monoclinic ordered Mg0.6Zn0.4O (space group C2/m), neutral V_O (next to 2 Mg and 4 Zn), 30 atoms per supercell, pure elements as reference by MACE-MPA-0+D3(BJ) (machine-learned potential) → defect formation energy 5.52 eV
orthorhombic ZrPtSi2 (space group Pmc21), neutral V_Pt, 32 atoms per supercell, pure elements as reference by DFT-PBEsol → defect formation energy 2.47 eV
monoclinic Ti3GeO8 (space group P2/m), neutral V_Ti (site 1 of 2), 48 atoms per supercell, pure elements as reference by DFT-PBE → defect formation energy 14.20 eV
Zr3AlN (space group Cmcm), neutral Al-on-Zr antisite (15-fold site), 30-atom cell, from the pure elements by DFT (r2SCAN) (remark: doubtful: it includes the strain energy of another functional's geometry) → defect formation energy 2.11 eV
trigonal ordered In0.5Ga0.5N (space group P3m1), neutral V_N (site 4 of 8), 48 atoms per supercell, pure elements as reference by MACE-MPA-0 (machine-learned potential) → defect formation energy 1.10 eV
monoclinic ordered SnS1.25Se0.75 (space group Cm), neutral V_Se (site 2 of 3), 24 atoms per supercell, pure elements as reference by SevenNet-0+D3(BJ) (machine-learned potential) → defect formation energy 1.40 eV
monoclinic ordered Mg0.875Zn0.125O (space group C2/m), neutral V_O (site 1 of 4), 32 atoms per supercell, pure elements as reference by MACE-MPA-0 (machine-learned potential) → defect formation energy 7.42 eV
rhombohedral ScLaBiFeO6 (space group R3), neutral F_i, 30 atoms per supercell, pure elements as reference by DFT-PBEsol (remark: not the ground state) → defect formation energy -1.67 eV
hexagonal TaMo3N4 (space group P-6m2), neutral Mo_Ta, 32 atoms per supercell, pure elements as reference by SevenNet-l3i5 (machine-learned potential) → defect formation energy 0.42 eV
WMoSeTe3 (space group P3m1), neutral Mo-on-Te antisite (site 1 of 3), 24-atom cell, from the pure elements by DFT (LDA) (remark: doubtful: it includes the strain energy of another functional's geometry) → defect formation energy 4.09 eV
rhombohedral RuCuAl4 (space group R-3m), neutral H_i, 24 atoms per supercell, pure elements as reference by LAK (remark: doubtful: it includes the strain energy of another functional's geometry) → defect formation energy 0.14 eV
trigonal MgZn2O3 (space group P3m1), neutral Zn_i, biaxially strained by +0.75% in the (0001) plane ({111} in cubic notation), cell of 24 atoms, elemental reference states by MACE-MPA-0+D3(BJ) (machine-learned potential) → defect formation energy 3.41 eV
tetragonal CaCrF4 (space group I4/mcm), neutral V_F, 24 atoms per supercell, pure elements as reference by DFT-PBEsol → defect formation energy 5.65 eV
trigonal Mg2ZnSTe2 (space group P3m1), neutral V_Te (next to 4 Mg), 24 atoms per supercell, pure elements as reference by MACE-MPA-0+D3(BJ) (machine-learned potential) → defect formation energy 3.60 eV
Sc2Sn2O7 (space group Fd-3m), neutral Sc vacancy, 44-atom cell, from the pure elements by DFT-PBEsol → defect formation energy 13.07 eV
Sc2ZnO4 (space group R3m), neutral Sc vacancy (5-fold site), 28-atom cell, from the pure elements by DFT-PBE → defect formation energy 11.82 eV
LaCoO3 (space group R-3c), neutral Co vacancy, 40-atom cell, from the pure elements by DFT-PBE → defect formation energy 1.73 eV
trigonal SrZn2Sb2 (space group P-3m1), neutral V_Sb, 30 atoms per supercell, pure elements as reference by PBE+D3 (remark: doubtful: it includes the strain energy of another functional's geometry) → defect formation energy 2.06 eV
B20 NiSi, neutral V_Si, in the silicon-rich limit, using a cell of 32 atoms by DFT-PBE → defect formation energy -0.49 eV
alpha-cristobalite SiO2, neutral V_Si, in the silicon-rich limit, using a cell of 24 atoms by DFT-PBEsol (remark: doubtful: it includes the strain energy of another functional's geometry) → defect formation energy 16.10 eV
β-pyrochlore CsOs2O6, neutral V_Cs, 36 atoms per supercell, pure elements as reference by SevenNet-0 (machine-learned potential) → defect formation energy 3.18 eV
AlGa5Se3S3, neutral Se_Ga (next to 1 Al, 2 S and 1 Se) in a sheet, 36 atoms per supercell, pure elements as reference by DFT-PBE (remark: doubtful: it includes the strain energy of another functional's geometry) → defect formation energy 1.92 eV
monoclinic PbCdBr4 (space group P2/m), neutral Cd_Pb, 24 atoms per supercell, pure elements as reference by DFT (LDA) (remark: doubtful: it includes the strain energy of another functional's geometry) → defect formation energy 0.24 eV
tetragonal WGeSi (space group I4mm), neutral B_i, 27 atoms per supercell, pure elements as reference by DFT-PBEsol → defect formation energy 3.33 eV